Compound; Symmetry; Case; Functional; Remark; Result
Th4N4Cl3F; Cm; -; PBEsol; doubtful: two programs disagree under PBEsol; effective mass of electrons 0.78 mₑ
Hf3C2N; P-3m1; applied [0001]–[1-100] shear of +3.6%; r2SCAN+SOC; -; "DOS within ~0.2 eV of EF 0.148 states/eV per atom; strain energy per atom 9.916 meV/atom; shear stress component 7.401 GPa"
Ba2AgAuAs2; P-6m2; -; PBEsol; -; formation energy -0.9 eV per atom
La2Fe2Al2C; C2/m; -; SevenNet-l3i5 (machine-learned potential); -; bulk elastic modulus 91 GPa
Cs2Li4AsSb; Pmm2; -; PET-MAD-S 1.6 (machine-learned potential); -; "Hill shear modulus 11.34 GPa; VRH-averaged elastic modulus E 27.67 GPa; νH 0.221; speed of sound (longitudinal, polycrystalline) 3.031 km/s; polycrystalline transverse sound velocity 1.815 km/s; Debye characteristic temperature from elastic data 193.3 K"
fluorite-type CoSi2; Fm-3m; +4.5% shear strain between [110] and [001]; PBEsol; -; frequency of the lowest Γ-point optical mode (negative values denote imaginary frequencies) 329.2 1/cm
ReMoS4; Amm2; -; LDA; -; DOS within ~0.2 eV of EF 0.525 states/eV per atom
Ag2Au3Zn; P4/mmm; -; HISS+SOC; -; DOS within ~0.2 eV of EF 0.215 states/eV per atom
V2Pb; I4/mmm; -; r²SCAN; -; "density 10.33 g cm⁻³; average nearest-neighbor distance ⟨dNN⟩ 2.663 Å; length of lattice vector a 3.300 Å; unit-cell edge length c 9.121 Å; mean distance between the vanadium site and the 14 closest atoms 2.959 Å"
TiCoMo; Imma; -; r²SCAN; -; formation energy 0.0 eV per atom
GePbC3; R-3m; -; SCAN+rVV10; -; formation energy 1.2 eV per atom
NaAg2ScCl6; R-3; -; AM05; -; computed energy band gap 2.9 eV
Pb2NbO4; I4/mmm; -; r2SCAN+rVV10; -; average volume per atom 15 Å³ per atom
HfPtSSe3; P3m1; 6 GPa; r2SCAN+D3(BJ); -; frequency of the lowest Γ-point optical mode (negative values denote imaginary frequencies) 41.43 1/cm
chalcopyrite CaGeN2; -; -; WC; -; average volume per atom 13 Å³ per atom
Ag2AlBSe4; I-4; -; PET-OMAD-S (machine-learned potential); -; Debye characteristic temperature from elastic data 217.7 K
ScKF4; P4/mmm; lattice fixed to that of ScAgF4; r²SCAN; -; "average nearest-neighbor distance ⟨dNN⟩ 2.205 Å; mean distance between the potassium site and the 8 closest atoms 2.524 Å"
CsYTe2; R3m; lattice fixed to that of CsBiTe2; M05; -; computed smallest valence-to-conduction band gap at the same k-point 3.503 eV
Hf2N2AtBr; C2/c; -; vdW-DF2; -; formation energy -1.7 eV per atom
Ba2SrB2O6; R-3m; -; LDA; without LO-TO splitting; highest optical phonon frequency at Γ 1243 1/cm
Cu5In; C2/m; biaxial ε∥ = +1.5%, (001) plane; r²SCAN; -; frequency of the lowest Γ-point optical mode (negative values denote imaginary frequencies) 78.55 1/cm
Rb2HfCl6; P-3m1; -; PBEsol; -; formation energy -2.0 eV per atom
Ga4Te3Se; Pm; applied [100]–[010] shear of +3%; HSE06+D3(BJ); without LO-TO splitting; highest optical phonon frequency at Γ 301 1/cm
NaRhS2; P-3m1; -; TASK; -; reciprocal of the direction-averaged inverse hole effective mass 1.268 mₑ
VPt2Ni2; C2/m; -; SevenNet-0 (machine-learned potential); doubtful: it relaxed to a cell whose proportions differ from the given one's by over 8%; formation energy -0.4 eV per atom
Cs3Li3P2; R-3m; -; SCAN+rVV10; -; formation energy -0.6 eV per atom
Li2HfI6; P-31m; -; LDA; -; average volume per atom 31 Å³ per atom
GeSi2; I41/amd; +0.8% biaxial strain in the (001) plane; r²SCAN; -; strain component in the direction normal to (001) -0.589 %
Zn2Si; Fm-3m; -; PBEsol; -; computed energy band gap 0.0 eV
NaMgBN2; I-4m2; -; PET-OMAD-S (machine-learned potential); -; average volume per atom 15 Å³ per atom
zinc metagermanate; Amm2; under uniaxial strain of +0.8% in the [010] direction; HSE06; -; computed smallest valence-to-conduction band gap at the same k-point 3.360 eV
Li3F2Cl; P-3m1; -; PBEsol; doubtful; reciprocal of the direction-averaged inverse hole effective mass 0.803 mₑ